DFT results

| Compound | Symmetry | Method | Remark | Energy of mixing from ZrN and ZrC in the Fm-3m structure [meV/atom] |
|---|---|---|---|---|
| Zr2CN | P4/mmm | WC | doubtful: it includes the strain energy of another functional's geometry | -43.56 |
| Zr4CN3 | Pm-3m | rev-vdW-DF2 | - | -27.50 |